Computed values

Compound & Symmetry & Method & Total magnetic moment per atom [μB/atom] \\
\hline
Sr3Mn2O6(O2) & Cm & r2SCAN+U & 0.0 \\